Computed values

Ge (germanium), Fe_Ge defect, at the measured lattice, charge -2, spin 2, about D2d symmetry, nucleus: Ge with 4 Ge at 2.44 to 2.45 Å, 6.18 Å from the atom with the most spin, mean of 8 alike by PBEsol on HSE06 geometries (remark: another electronic state than HSE06's) → site spin magnetisation (Voronoi-cell integration) 0.015 electrons